Calculated properties

HISS predicts that an O vacancy near the interface of amorphous HfO2 on amorphous SiO2 (0.3 Å into the amorphous HfO2 from interface 1) (remark: one site in one model; shallow levels aren't counted; a lower structure may be missing) has a thermodynamically stable charge state for E<sub>F</sub> at the a-HfO<sub>2</sub> CBM of -2 e.